surface of amorphous InGaZnO<sub>4</sub>, initially clean, on which O atoms at an areal density of 0.9 nm⁻² have each been replaced with 2 F, removal of one surface atom as ZnF2(g), lateral cell area of 1.16 nm² | RPBE//r2SCAN+rVV10 (remark: not checked against measurements; an upper bound; one patch of a glass that a learned potential made) | removal energy (at the easiest site found, with any ligands taken from the surface) 2.94 eV
Cl-covered Al(100) at a coverage of 18.9 Cl atoms/nm², starting from the clean surface, removal of one surface atom as AlCl3(g), lateral cell area of 1.27 nm² | rev-vdW-DF2//r2SCAN+rVV10 (remark: not checked against measurements; a rebuilt layer, which a real surface needn't reach; an upper bound) | removal energy (at the easiest site found, with any ligands taken from the surface) -0.20 eV
H-terminated Si(110) (one H per top Si atom) with 4.8 HCl per nm² adsorbed, removal of one surface atom as SiCl4(g), lateral cell area of 1.25 nm² | RPBE//r2SCAN+rVV10 (remark: not checked against measurements; a rebuilt layer, which a real surface needn't reach; an upper bound) | removal energy (at the easiest site found, with any ligands taken from the surface) 1.04 eV
hydroxylated α-Al2O3(0001), with 15.3 bridging OH per nm², after adsorbing 0.7 HCl per nm², removal of one surface atom as H2O(g), 1.37 nm² cell | rev-vdW-DF2//r2SCAN+rVV10 (remark: not checked against measurements; an upper bound) | removal energy (at the easiest site found, with any ligands taken from the surface) 1.29 eV
initially clean NiAl(110) after adsorption of 4.3 F atoms per nm², removal of one surface atom as NiF2(g), lateral cell area of 0.92 nm² | RPBE//r2SCAN+rVV10 (remark: not checked against measurements; a rebuilt layer, which a real surface needn't reach; an upper bound) | removal energy (at the easiest site found, with any ligands taken from the surface) 4.93 eV
clean (10-10) surface of GaN following HF adsorption to a coverage of 6.1 molecules/nm², removal of one surface atom as GaF3(g), lateral cell area of 0.99 nm² | rev-vdW-DF2//r2SCAN+rVV10 (remark: not checked against measurements; an upper bound) | removal energy (at the easiest site found, with any ligands taken from the surface) 6.57 eV
2D MoS<sub>2</sub> (one monolayer thick) after swapping 5.7 S atoms per square nanometre for O, removal of one surface atom as MoO3(g), lateral cell area of 1.40 nm² | r2SCAN+rVV10 (remark: not checked against measurements; an upper bound) | removal energy (at the easiest site found, with any ligands taken from the surface) 12.44 eV
Si<sub>0.5</sub>Ge<sub>0.5</sub>(100)-(2×1) precovered with 1 ML H (one per dimer atom), after adsorptive uptake of 13.1 O/nm², removal of one surface atom as SiH(g), lateral cell area of 1.23 nm² | HSE06//r2SCAN+rVV10 (remark: not checked against measurements; a rebuilt layer, which a real surface needn't reach; an upper bound; one random arrangement of the alloy) | removal energy (at the easiest site found, with any ligands taken from the surface) 5.60 eV
Cl-covered Ir(111) at a coverage of 1.3 Cl atoms/nm², starting from the clean surface, removal of one surface atom as Ir(g), lateral cell area of 0.76 nm² | RPBE//r2SCAN+rVV10 (remark: not checked against measurements; an upper bound) | removal energy (at the easiest site found, with any ligands taken from the surface) 7.50 eV
initially bare rutile TiO2(110), after replacing 7.8 O per nm² by 2 Cl each, removal of one surface atom as TiCl4(g), 1.15 nm² cell | rev-vdW-DF2//r2SCAN+rVV10 (remark: not checked against measurements; a rebuilt layer, which a real surface needn't reach; an upper bound; sensitive to the slab's thickness) | removal energy (at the easiest site found, with any ligands taken from the surface) 0.10 eV
initially unpassivated, dimerized diamond (100) in the symmetric (2×1) structure, after adsorbing 11.9 hydrogen atoms per nm², removal of one surface atom as CH(g), lateral cell area of 1.01 nm² | r2SCAN+rVV10 (remark: not checked against measurements; an upper bound; r2SCAN+rVV10's magnetism here may be an artefact) | removal energy (at the easiest site found, with any ligands taken from the surface) 10.52 eV
4H-SiC(0001), with one OH on each top Si atom, after replacing 6.1 OH per nm² by Cl, removal of one surface atom as SiCl4(g), 0.98 nm² cell | RPBE//r2SCAN+rVV10 (remark: not checked against measurements; an upper bound; on the hexagonally stacked one of this polytype's two terraces; the starting surface has a lower form) | removal energy (at the easiest site found, with any ligands taken from the surface) 5.13 eV
AlN(10-10), with one NH2 on each top Al and one H on each top N, after adsorbing 4.3 HF per nm², removal of one surface atom as AlF3(g), 0.93 nm² cell | r2SCAN+rVV10 (remark: not checked against measurements; an upper bound) | removal energy (at the easiest site found, with any ligands taken from the surface) 8.58 eV
restructured amorphous Si<sub>3</sub>N<sub>4</sub> surface bearing NH<sub>2</sub> and NH following uptake of 5.2 HCl per nm², removal of one surface atom as NH3(g), lateral cell area of 1.16 nm² | RPBE//r2SCAN+rVV10 (remark: not checked against measurements; a rebuilt layer, which a real surface needn't reach; an upper bound; one patch of a glass that a learned potential made) | removal energy (at the easiest site found, with any ligands taken from the surface) 0.88 eV
initially bare Ge(100), with buckled dimers (p(2×2)), after adsorbing 1.6 HCl per nm², removal of one surface atom as GeCl(g), 1.28 nm² cell | r2SCAN+rVV10 (remark: not checked against measurements; an upper bound) | removal energy (at the easiest site found, with any ligands taken from the surface) 4.90 eV
initially clean monoclinic ZrO<sub>2</sub>(-111) with 3.0 × 10¹⁴ O atoms per cm² replaced, each by 2 Cl atoms, removal of one surface atom as ZrCl4(g), lateral cell area of 1.33 nm² | rev-vdW-DF2//r2SCAN+rVV10 (remark: not checked against measurements; an upper bound) | removal energy (at the easiest site found, with any ligands taken from the surface) 5.26 eV